DFT results

Compound	Space group	Case	Method	Remark	Result	experimental value
BaMgO2	P4/nmm	-	SevenNet-l3i5 (machine-learned potential)	-	volume 16 Å³/atom	-
Al3PSb2	P3m1	-	B1WC	-	calculated smallest direct gap 0.867 eV	-
Ge4Pb3Si	R3m	-	r²SCAN	-	density 6.947 g/cm³; mean distance to the nearest neighbour 2.586 Å; lattice constant a 3.883 Å; lattice constant c 51.62 Å; mean distance from the Pb site to its 4 nearest neighbours 3.305 Å	-
Ca3S2Se	P-3m1	-	GGA-PBEsol	-	bulk modulus 58 GPa	-
Na2MgSiSe4	I-42m	-	PBEsol+D4	-	hole mass (harmonic mean over directions) 0.753 m_e; shear modulus (Hill average) 14.59 GPa; Young's modulus (Hill average) 38.14 GPa; elastic constant C11 45.96 GPa; elastic constant C12 26.19 GPa	-
KNa2RbSSe	Imm2	-	r²SCAN	-	static dielectric constant 9	-
LiS2Y	I41/amd	-	r²SCAN	-	highest zone-centre vibration of the computed cell 293.3 cm⁻¹	-
ordered Zn0.5Mg0.5S	P4/mmm	-	PET-OMAD-S (machine-learned potential)	-	volume 17 Å³/atom	-
TaNb5Fe2	I4/mmm	-	HSE	-	elastic constant C44 -56.55 GPa; largest spin moment on one atom 2.796 μB	-
Co2IrSi3	P4/mmm	-	LDA	-	density of states within about 0.2 eV of the Fermi level 0.678 states/eV per atom	-
AgIrS2	R-3m	-	LDA	doubtful: it includes the strain energy of another functional's geometry	formation energy -0.4 eV/atom	-
In2TiO5 (indium titanate)	Cmcm	-	GGA-PBEsol	-	volume 13 Å³/atom	-
AlCMo3N	P-3m1	-	PET-OMAD-S (machine-learned potential)	doubtful: it relaxed to a cell whose proportions differ from the given one's by over 8%	formation energy -0.2 eV/atom	-
CoSi (cobalt monosilicide)	Immm	sheared by +2.25% between the [010] and [001] axes	GFN1-xTB (tight binding)	-	lowest optical phonon at the zone centre (negative if imaginary) 138.0 cm⁻¹	-
Ba2InO6Ru	Fm-3m	-	GGA-PBEsol	not the ground state; without LO-TO splitting	highest zone-center phonon frequency 760 cm-1	-
AuBaPSr	F-43m	-	r²SCAN	-	density 6.566 g/cm³; mean distance to the nearest neighbour 3.338 Å; lattice constant a 7.709 Å; mean distance from the P site to its 8 nearest neighbours 3.338 Å	-
ordered LiCl0.5I0.5	I-42d	(001) biaxial strain, ε∥ = +3%, ε⊥ = 0	GGA-PBEsol	-	energy relative to the unstrained cell 5.655 meV/atom; mean in-plane stress, positive in tension 1.116 GPa	-
MgHfPt2	Fm-3m	-	GGA-PBEsol	-	elastic constant C44 74.52 GPa; Poisson's ratio (Hill average) 0.384; longitudinal speed of sound in a polycrystal 3.964 km/s; transverse speed of sound in a polycrystal 1.719 km/s; elastic Debye temperature 226.1 K	-
La4O9Sr3	R3	-	GGA-PBEsol	-	volume 18 Å³/atom	-
B4HfY	Pmmm	-	rSCAN	-	density of states within about 0.2 eV of the Fermi level 0.186 states/eV per atom	-
Ge2MoNb3Si2	Pmm2	-	PET-OMAD-S (machine-learned potential)	doubtful: it relaxed to a cell whose proportions differ from the given one's by over 8%	volume 16 Å³/atom	-
Ag2BaSe4Si	I-42m	-	HSE	-	calculated band gap 1.3 eV	band gap 1.83 eV (tetragonal)
Ga4InP2Sb3	Imm2	-	HSE	-	mean electron effective mass 0.06 m_e	-
VW	Fd-3m	+0.75% isotropic strain within the (111) plane	WC	-	density of states within about 0.2 eV of the Fermi level 0.913 states/eV per atom; mean Fermi velocity 5.048 10⁵ m/s	-